DFT results

Crystal & Case & Theory & Vacuum work function [eV] \\
\hline
Ta$_{2}$SiS$_{2}$ & freestanding sheet & PBE+rVV10L & 5.1 \\